{"compound": "Na₃BaYbN", "space_group": "P3m1, No. 156", "method": "r²SCAN", "density [g/cm³]": 3.44, "energy above competing phases [meV/atom]": 152, "cohesive energy [eV/atom]": 2.39, "states at Fermi level [per eV per atom]": 0.89}
{"compound": "TaNbSe₄S₂", "space_group": "Pm, No. 6", "method": "r²SCAN+rVV10", "density [g/cm³]": 6.68, "energy above competing phases [meV/atom]": 34, "cohesive energy [eV/atom]": 4.83, "states at Fermi level [per eV per atom]": 0.29}
{"compound": "boron nitride", "space_group": "Imm2, No. 44", "method": "r²SCAN+D4", "density [g/cm³]": 1.96, "energy above competing phases [meV/atom]": 133, "lab value": "BN (cubic, F-43m): density 3.48 g/cm³ (theoretical full density)"}
{"compound": "Ca2SnO4", "space_group": "Pbam", "method": "r²SCAN+rVV10", "density [g/cm³]": 4.84, "energy above competing phases [meV/atom]": -23, "cohesive energy [eV/atom]": 5.56}